## CrVO4-type TiSiO4
rigid-ion Morse (force field) results
relative total energy (F-43m phase taken as zero): 30.59 meV atom⁻¹